{"compound": "La2Ni4Cu5", "space_group": "Fmmm", "method": "DFT-r2SCAN", "quadrupole coupling size (Ni) [MHz]": 9.58, "highest NQR line (Ni) [MHz]": 5.32}
{"compound": "AgIn5Se8", "space_group": "P-42m", "method": "r2SCAN+rVV10", "electron mass (in the ab plane) [m_e]": 0.13, "electron mass (along c) [m_e]": 0.15}
{"compound": "VNaK3Cl6", "space_group": "R-3c", "method": "r2SCAN+U+rVV10", "energy of formation [eV per atom]": -2.07}
{"compound": "Al2V3N", "space_group": "P4132", "method": "DFT-r2SCAN", "energy of formation [eV per atom]": -0.71}
{"compound": "Cr3Li3GeO8", "space_group": "R-3m", "method": "r2SCAN+U", "energy of formation [eV per atom]": -2.31}
{"compound": "SnRh2Sb", "space_group": "Pmn21", "method": "DFT-r2SCAN", "absorption of a small sphere in water (400 to 700 nm) [μm²/μm³]": 13, "absorption of a small sphere in water (700 to 1350 nm) [μm²/μm³]": 3.3}
{"compound": "IrTi4S8", "space_group": "C2/m", "method": "DFT-r2SCAN", "elastic constant (C46) [GPa]": -7.3}
{"compound": "Ba2PoO4", "space_group": "I4/mmm", "method": "DFT-r2SCAN", "calculated least direct gap [eV]": 0.57, "calculated band gap with spin-orbit coupling [eV]": 0.33}
{"compound": "Fe5Ni", "space_group": "Cmmm", "method": "DFT-r2SCAN", "volume [Å³ per atom]": 11.6}
{"compound": "ScBaAs", "space_group": "P4/nmm", "method": "r2SCAN+rVV10", "reflectance (450 nm) [%]": 25, "reflectance (550 nm) [%]": 27, "reflectance (633 nm) [%]": 25, "reflectance (650 nm) [%]": 24}
{"compound": "Ga4Pd6Y", "space_group": "P-6m2", "method": "DFT-r2SCAN", "calculated band gap [eV]": 0.00}
{"compound": "PdNiLa2", "space_group": "P21/m", "method": "DFT-r2SCAN", "elastic constant (C11) [GPa]": 75.2, "elastic constant (C12) [GPa]": 63.4, "elastic constant (C13) [GPa]": 52.8, "elastic constant (C22) [GPa]": 80.6, "elastic constant (C23) [GPa]": 54.4, "elastic constant (C33) [GPa]": 86.5}
{"compound": "Ca3TlCs4Br12", "space_group": "Im-3m", "method": "r2SCAN+rVV10", "electron density of states mass [m_e]": 2.3, "effective density of conduction states at 300 K [per cm³]": 8.7e+19, "distance to the next conduction band of its spin [eV]": 3.69, "hole mass [m_e]": 2.3, "hole density of states mass [m_e]": 3.5, "effective density of valence states at 300 K [per cm³]": 1.7e+20}
{"compound": "Ni3Au2Al2", "space_group": "R-3m", "method": "DFT-r2SCAN", "unscreened plasma energy of free electrons [eV]": 5.72, "lowest plasmon [eV]": 13.75, "plasmonic quality −ε1/ε2 at 633 nm": 0.54, "sunlight absorbed by an opaque piece [%]": 36, "daylight through a 10 nm film [%]": 36, "width of hyperbolic range [eV]": 0.00}
{"compound": "Pu2AgK2S6", "space_group": "C2/m", "method": "DFT-HSE06", "calculated least direct gap [eV]": 0.78}
{"compound": "Pt3Co2V", "space_group": "Cmmm", "method": "DFT-r2SCAN", "field gradient Vzz (V) [×10²¹ V/m²]": -2.15, "field gradient's asymmetry (V)": 0.51, "quadrupole coupling size (V) [MHz]": 2.71, "highest NQR line (V) [MHz]": 0.565}